At the r²SCAN level, Sc2PdPt (space group Fm-3m) shows a nearest-neighbour Sc–Pd distance of 2.85 Å and a nearest-neighbour Sc–Pt distance of 2.85 Å.